- reaction AlH3(N(CH3)3)* → AlH2(N(CH3)3)* + H* on Al-terminated RuAl(100) precovered with 2.5 (EtCp) per nm², A = 1.61 nm²: rev-vdW-DF2 (remark: this method missed its lab check on clean surfaces' barriers; the layer rearranges into a higher form than its reference, and a lower one may exist; the search may have missed a lower arrangement of the layer; any barrier to entering the layer is left out) energy of the transition state relative to the gas-phase reactant -0.15 eV
- protonolysis reaction In(CH₃)₂I(g) + HI(g) → In(CH₃)I₂(g) + CH₄(g): ωB97M-V//ωB97X-D3(BJ) Eckart tunneling factor at the highest transition state (100 °C) 1.9, Eckart tunneling factor at the highest transition state (200 °C) 1.5, Eckart tunneling factor at the highest transition state (300 °C) 1.3, Eckart tunneling factor at the highest transition state (400 °C) 1.2
- vitreous WO₃, reaction W-O + NH3 → W-NH2 + H-O of one molecule with one W-O bond, typical W–O bond (1.7 Å) whose attacked W has 5 O neighbours and whose leaving O has 1 W neighbours: PBE0-D3(BJ) on r2SCAN+rVV10 geometries (remark: a learned potential made the glass; its cells are open ones, with large voids; the attacked bond doesn't fully break) calculated gap of the cell at Γ (at the transition state) 3.45 eV, calculated gap of the cell at Γ (in the product) 4.13 eV
- hydroxylated (101) face of α-cristobalite SiO₂ with 4.9 OH nm⁻² present as single silanols, band of the bend of OH bonded to Si (the highest in wavenumber of 3 such; one mode per cell) at the reacting site before the step Sn-O-H* + HfCl4 → Sn-O-HfCl3* + HCl (earlier: SnCl4 binds at O-H and loses Cl as HCl, then H2O replaces the grafted group's Cl with OH, releasing HCl (three times)), simulation cell of 1.6 nm²: r2SCAN+rVV10 (remark: such values missed their lab check in r2SCAN+rVV10) harmonic wavenumber 1100 cm-1, harmonic wavenumber with D in place of H 816 cm-1
- gas-phase reaction MoCp2 + Si(OH)(NH2)3 → MoH(OSi(NH2)3)Cp2, second reactant: a molecular model of a silanol on nitride; surface modeled: silicon nitride: ωB97M-V//ωB97X-D3(BJ) (remark: not checked against measurements) activation enthalpy at 298 K (from separated reactants, triplet path) 117.3 kJ/mol
- HZO (HfZrO₄) (space group Pc, no. 7), magnesium replacing hafnium adjacent to tantalum replacing hafnium (Mg_Hf–Ta_Hf), atomically ordered alloy, global-minimum geometry for each charge state q: DD-r2SCAN (remark: not checked against measurements) transition level above valence band (0/-1) 1.40 eV, pressure coefficient of the transition level's height above the valence band (0/-1) 3 meV/GPa, pressure coefficient of the transition level's depth below the conduction band (0/-1) 10 meV/GPa
- polar orthorhombic (Pca21) ZrO2 with Ca on 3.12% of the cation sites and Nb on 6.25% of the cation sites, stress-free, one quasi-random Zr29Nb2CaO64 cell, uniform polarization reversal with the polar and spacer layers swapping roles: DFT-PBEsol (remark: not checked against measurements) energy of the reversed state relative to the start, with the dopants left in place -0.3 meV per formula unit, spontaneous polarization (half the charge switched along c) 54.6 μC/cm²
- single In adatom on 1L-MoSe₂: rev-vdW-DF2 (remark: the same calculation in r2SCAN+rVV10 missed its lab check on barriers; the program warned about an electronic state) hopping diffusion barrier in the easiest direction 0.086 eV
- zinc-blende ZnSe (space group F-43m), Ge on Zn's site, net spin 0 μB at charge +2 and 1 μB at charge +1: DD-r2SCAN (remark: such barriers missed their lab check, and real ones can be far lower) Marcus capture barrier (electron capture at charge +2) 0.39 eV, classical capture barrier from the configuration-coordinate curves (hole capture at charge +1) 0.25 eV, Marcus capture barrier (hole capture at charge +1) 0.17 eV
- Zn/Ge co-substituted AlN in the layered hexagonal phase, kept flat, with cation-site fractions of 8.33% and 8.33%, respectively, cell and ions relaxed to zero stress, single Al₄₀Zn₄Ge₄N₄₈ SQS cell: r2SCAN+rVV10 effective coordination number of Al 4.5, mean bond length of Al 1.942 Å, effective coordination number of Zn 4.5, mean bond length of Zn 2.050 Å, effective coordination number of Ge 4.6, mean bond length of Ge 1.924 Å
- Nb4N3 (space group I4/mmm), dissolved Zr, rich limits set by the pure elements or spontaneous vacancies, ignoring other compounds: PBEsol on r2SCAN geometries (remark: the same calculation in r2SCAN missed its lab check) equilibrium activation energy of diffusion by Nb vacancies, from its most stable site (Nb-rich) 6.03 eV, equilibrium activation energy of diffusion by Nb vacancies, from its most stable site (N-rich) 3.99 eV
- tungsten disilicide (WSi₂) (space group I4/mmm, no. 139), hydrogen trapped by the tungsten vacancy: DFT-r2SCAN (remark: not checked against measurements) log10 of the vacancies per host atom needed to trap half of the H (100 °C) -11.1, log10 of the vacancies per host atom needed to trap half of the H (400 °C) -6.4, log10 of the vacancies per host atom needed to trap half of the H (800 °C) -4.3
- In dangling bond (backed by two As and two O) with added OH near the interface of Al2O3 on In-terminated InAs(001), 1.0 Å into the InAs from interface 1, its upper cation-terminated (001) face against Al₂O₃: DFT-HSE06 (remark: one site in one model; the passivant also bonds to other atoms) net spin moment (charge state 0) 0.00 μB
- monoclinic P21/c Hf₀.₅Zr₀.₅O₂ with 6.25% cation-site K doping and 4.69% of O sites vacant for charge compensation, cell and ions relaxed to zero stress, single Hf₁₅Zr₁₅K₂O₆₁ SQS cell: DFT-r2SCAN (remark: not checked against measurements) mean optical permittivity 4.53
- titanium disilicide (TiSi₂) (space group Cmcm, no. 63), manganese diffusion via vacancies, Ti-site substitution plus Ti vacancy, a < c < b cell convention: PBEsol on r2SCAN geometries (remark: not checked against measurements; an upper bound; activation energies built on it missed their lab check) migration barrier (along [100]) 4.56 eV, upper bound on the migration barrier (within the (010) plane) 5.09 eV, upper bound on the migration barrier (in all three dimensions) 6.78 eV, top of the highest hop in which the guest moves (above the lowest guest-vacancy pair) 3.46 eV
- amorphous In-Zn-O with In:Zn = 1:5, H atom (neighbours Zn at 1.67 Å (which has 3 O), Zn at 1.70 Å (4 O); nearest O at 2.59 and 2.60 Å) at an O vacancy holding one H (charge -1; as H on metal; the missing O was bonded to 4 Zn; nearest metals Zn at 1.7 Å, Zn at 1.8 Å, Zn at 1.9 Å, Zn at 2.1 Å and Zn at 3.2 Å): LAK on r2SCAN geometries (remark: such values missed their lab check, which had only other elements; a learned potential made the glass; it may ionize in a larger cell; metals trap two of the electrons, and in HSE06 such forms are almost never as stable as charge +1) quadrupole coupling C_Q of ²H 0.084 MHz, field-gradient asymmetry η 0.05
- rearranged form of fluorinated wurtzite ZnO(10-10), with F, recoil ejection of O from the surface, kick 25° from the outward normal at a random open azimuth to the O atom, which has 3 O-Zn bonds to the surface and lies 1.73 Å below the highest atom, 1.34 nm² cell at 0 K, one trajectory after a recoil of 7.681 eV: r2SCAN molecular dynamics kinetic energy of the O along the normal (at 6.72 fs) 5.27 eV, kinetic energy of the O along the normal (at 13.41 fs) 3.27 eV, kinetic energy of the O along the normal (at 22.23 fs) 1.51 eV, kinetic energy of the O along the normal (at 35.85 fs) 0.79 eV, kinetic energy of the O along the normal (at 55.68 fs) 0.41 eV, kinetic energy of the O along the normal (at 81.44 fs) 0.30 eV
- gas-phase metathesis SiH(CH₃)₂(N(CH₃)₂) + AlH₃ → SiH₂(CH₃)(N(CH₃)₂) + AlH₂(CH₃): transition-state theory with Eckart tunneling on PBE0-D3(BJ)//ωB97X-D3(BJ) (remark: not checked against measurements) log10 of the rate constant in cm³ molecule⁻¹ s⁻¹ (100 °C, high-pressure limit) -20.7, log10 of the rate constant in cm³ molecule⁻¹ s⁻¹ (200 °C, high-pressure limit) -19.4, log10 of the rate constant in cm³ molecule⁻¹ s⁻¹ (300 °C, high-pressure limit) -18.6, log10 of the rate constant in cm³ molecule⁻¹ s⁻¹ (400 °C, high-pressure limit) -17.9
- Si dangling bond (backed by three C) with B in place of the Si near the interface of nitrided SiO2 on the polar faces of 4H-SiC, d = 0.7 Å into 4H-SiC, interface 1, 4H-SiC (0001) (Si face)/nitrided SiO₂: DFT-HSE06 (remark: one site in one model; not checked against measurements) passivation reaction energy (negative if exothermic) exchanging atoms with α-rhombohedral B and Si (Fermi level at mid-gap of 4H-SiC) -0.41 eV
- gaseous TeCl(NEt2), name: chloro(diethylamido)tellurium: PBE0-D3(BJ)//ωB97X-D3(BJ) (remark: not checked against measurements) vertical ionization energy 8.00 eV, vertical electron affinity 0.26 eV, adiabatic electron affinity 1.51 eV, anion vertical detachment energy 2.77 eV
- beta-gallia, iron replacing gallium adjacent to zinc replacing gallium (Fe_Ga–Zn_Ga), energetically preferred configuration in each charge state: DFT-HSE06 (remark: the spin is unsure; the supercell may bias an open shell's anisotropy; not checked against measurements) change in formation energy at a hydrostatic volume change of -1.5% (charge +1, Fermi level at the valence band top) -16 meV, change in formation energy at a hydrostatic volume change of +1.5% (charge +1, Fermi level at the valence band top) 11 meV, change in formation energy at -2% biaxial strain in the (001) plane (charge +1, Fermi level at the valence band top) -88 meV, change in formation energy at +2% biaxial strain in the (001) plane (charge +1, Fermi level at the valence band top) 149 meV, change in formation energy at -1% strain under uniaxial stress along [100] (charge +1, Fermi level at the valence band top) -24 meV, change in formation energy at +1% strain under uniaxial stress along [100] (charge +1, Fermi level at the valence band top) 25 meV
- In-Ga-Zn oxide (amorphous, 3:1:2 metal atomic ratio), Zn atom (neighbours O at 1.95, 1.95 and 2.03 Å; H at 1.66 Å; nearest metal Ga at 2.90 Å; 1.66 Å from the defect) at an O vacancy holding two H (charge 0; as two H on metals; the missing O was bonded to 1 In and 2 Zn; nearest metals Zn at 2.0 Å, In at 2.0 Å, Zn at 2.3 Å, In at 3.2 Å and Ga at 3.5 Å): r2SCAN ΔSCF (remark: not checked against measurements; a learned potential made the glass) core-level Zn 2p binding-energy shift (relative to its element's mean in the defect-free film) 0.49 eV
- In-Ga-Zn oxide (amorphous, 5:1:3 metal atomic ratio), O atom (bonded to 1 In, 1 Ga and 2 Zn; 3.50 Å from the defect) at interstitial H (charge -1; as H on metal; nearest metals In at 1.8 Å, In at 1.9 Å, Zn at 2.8 Å, Ga at 2.9 Å and Zn at 3.2 Å): DFT-r2SCAN (remark: such values missed their lab check; a learned potential made the glass; usually not the lowest form at this charge) quadrupole coupling C_Q of ¹⁷O 2.14 MHz, field-gradient asymmetry η 0.24
- uncovered (110) face of molybdenum, band of the skeletal bend at B bonded to two F and Mo (the lower in wavenumber of 2 such; one mode per cell) at the reacting site before the step F* + BF2* → BF3 (earlier: BF3 dissociates at its bond to F), simulation cell of 1.1 nm²: rev-vdW-DF2 (remark: not checked against measurements) infrared intensity (per cell, field normal to the surface) 0.2 km/mol